formula & space group & case & method & γ_surf [J m-2] \\
\hline
Cu2Au & Cmcm & (001) surface & r2SCAN meta-GGA & 1.42 \\